DFT results

At the r²SCAN+rVV10 level, copper(II) oxide (CuO) [P4_2/mmc, no. 131] (+4.5% biaxial strain in the (100) plane, other dimensions held) shows a density of electronic states g(E) within roughly 0.2 eV on either side of the Fermi level of 0.577 states/eV per atom, a Fermi velocity averaged over the Fermi surface of 2.825 10⁵ m/s, an energy relative to the unstrained structure of 52.30 meV atom⁻¹ and a half-trace of the in-plane stress tensor (compression negative) of 16.36 GPa.
At the DFT-PBEsol level, ScRuNiAl [F-43m, no. 216] shows a density of electronic states g(E) within roughly 0.2 eV on either side of the Fermi level of 0.268 states/eV per atom, a Fermi velocity averaged over the Fermi surface of 3.557 10⁵ m/s, a shear modulus (VRH average) of 82.90 GPa, a Young's modulus E in the Hill approximation of 213.1 GPa, an elastic tensor component C11 of 271.4 GPa and an elastic tensor component C12 of 112.5 GPa.
At the optB88-vdW level, Y3ScC2Te2 [P3m1, no. 156] shows a density of electronic states g(E) within roughly 0.2 eV on either side of the Fermi level of 0.193 states/eV per atom.
According to MS-PBEl, ordered RhZn0.5Mg0.5 [P4/mmm, no. 123] has a density of electronic states g(E) within roughly 0.2 eV on either side of the Fermi level of 0.593 states/eV per atom and a Fermi velocity averaged over the Fermi surface of 5.448 10⁵ m/s.
At the DFT-PBEsol level, ZrVC [Cmmm, no. 65] shows a density of electronic states g(E) within roughly 0.2 eV on either side of the Fermi level of 0.657 states/eV per atom, a free-carrier plasma energy averaged over all directions of 3.447 eV and a mean ρ0 × λ over crystal directions of 13.40 10⁻¹⁶ Ω m².
At the DFT-r2SCAN level, BaCu2As2 [P4/nmm, no. 129] (+1.2% shear strain between [001] and [100]) shows a density of electronic states g(E) within roughly 0.2 eV on either side of the Fermi level of 0.387 states/eV per atom, an energy relative to the unstrained structure of 0.549 meV atom⁻¹ and a shear stress τ of 0.725 GPa.
At the N12 level, PdCuIn4 [P4/mmm, no. 123] (remark: doubtful) shows a density of electronic states g(E) within roughly 0.2 eV on either side of the Fermi level of 0.340 states/eV per atom.
At the r²SCAN+SOC level, ordered Ti0.2Zr0.8 [R-3m, no. 166] shows a density of electronic states g(E) within roughly 0.2 eV on either side of the Fermi level of 1.891 states/eV per atom.
According to mTASK, NbVB8 [C2/m, no. 12] (at 3 GPa) has a density of electronic states g(E) within roughly 0.2 eV on either side of the Fermi level of 0.278 states/eV per atom.
At the BLYP level, Rh3Al5 [Fmm2, no. 42] shows a density of electronic states g(E) within roughly 0.2 eV on either side of the Fermi level of 0.397 states/eV per atom.
At the TM level, Ta3Mo5 [Amm2] shows a density of electronic states g(E) within roughly 0.2 eV on either side of the Fermi level of 0.547 states/eV per atom.
According to DFT (LDA), VMo [P4/nmm, no. 129] has a density of electronic states g(E) within roughly 0.2 eV on either side of the Fermi level of 0.673 states/eV per atom and a Fermi velocity averaged over the Fermi surface of 6.058 10⁵ m/s.